We ran DFT (PBEsol) on intermetallic Ru2RhAgAl6 [Amm2, orthorhombic] and found that its density of states within about 0.2 eV of the Fermi level is 0.308 states/eV per atom.
We ran DFT (r2SCAN) on the copper germanide Cu2Ge [Fm-3m, cubic] and found that its density of states within about 0.2 eV of the Fermi level is 0.367 states/eV per atom, its mean Fermi velocity is 10.78 10⁵ m/s, its shear modulus (Hill average) is 24.44 GPa, its Young's modulus (Hill average) is 68.38 GPa, its elastic constant C11 is 130.9 GPa and its elastic constant C12 is 103.6 GPa.
When the hafnium silver fluoride HfAgF6 [Fm-3m, cubic] is calculated with DFT (LDA), the density of states within about 0.2 eV of the Fermi level is 0.684 states/eV per atom.
We ran hybrid DFT (HSE06) on ordered In0.6Al0.4P [C2/m, monoclinic] (+2.4% biaxial strain in the (001) plane) and found that its density of states within about 0.2 eV of the Fermi level is 0.360 states/eV per atom.
We ran DFT (r2SCAN) on WNi3 [P63/mmc] (+3.6% biaxial strain in the (11-20) plane) and found that its density of states within about 0.2 eV of the Fermi level is 0.837 states/eV per atom, its energy relative to the unstrained cell is 39.42 meV/atom and its mean in-plane stress, positive in tension is 14.93 GPa.
We ran AM05+SOC on TiRu2Si [Fm-3m] and found that its density of states within about 0.2 eV of the Fermi level is 0.035 states/eV per atom.
We ran WC on intermetallic HfMnCoRh [F-43m, cubic] (+1% uniaxial strain along [001]) and found that its density of states within about 0.2 eV of the Fermi level is 0.485 states/eV per atom, its mean Fermi velocity is 3.325 10⁵ m/s, its spin polarisation near the Fermi level is 27.64 % and its largest spin moment on one atom is 3.603 μB.
We ran DFT (r2SCAN) on the palladium bismuth telluride Pd2BiTe [P-6m2, hexagonal] (+2.4% uniaxial strain along [1-100]) and found that its density of states within about 0.2 eV of the Fermi level is 0.490 states/eV per atom, its mean Fermi velocity is 6.001 10⁵ m/s, its energy relative to the unstrained cell is 2.443 meV/atom and its uniaxial stress, positive in tension is 1.472 GPa.
When V2Ru3Ir3 [R-3m] (+1.8% shear strain between [0001] and [11-20]) is calculated with DFT (r2SCAN), the density of states within about 0.2 eV of the Fermi level is 0.760 states/eV per atom, the energy relative to the unstrained cell is 2.188 meV/atom and the shear stress is 2.853 GPa.
When WCo3 [P-6m2] is calculated with DFT (r2SCAN), the density of states within about 0.2 eV of the Fermi level is 0.940 states/eV per atom, the mean Fermi velocity is 3.092 10⁵ m/s, the spin polarisation near the Fermi level is -50.75 % and the largest spin moment on one atom is 1.964 μB.
We ran LAK on intermetallic TiRu2Ni [P4/mmm, tetragonal] and found that its density of states within about 0.2 eV of the Fermi level is 0.963 states/eV per atom and its mean Fermi velocity is 4.009 10⁵ m/s.
We ran SCAN on Ta3Pt2 [I4/mmm] (on the lattice of Ta3Au2) and found that its density of states within about 0.2 eV of the Fermi level is 0.729 states/eV per atom.